HSE06 on r2SCAN geometries run on low-density non-crystalline InGaZnO4 (mass density 5.24 g/cm³), O atom (bonded to 1 In, 1 Ga and 1 Zn at 1.88 to 2.01 Å), defect-free, melt-quenched sample 3 (remark: such values missed their lab check; a learned potential made the glass) finished: electric quadrupole coupling constant C_Q of the O-17 nucleus = 6.01 MHz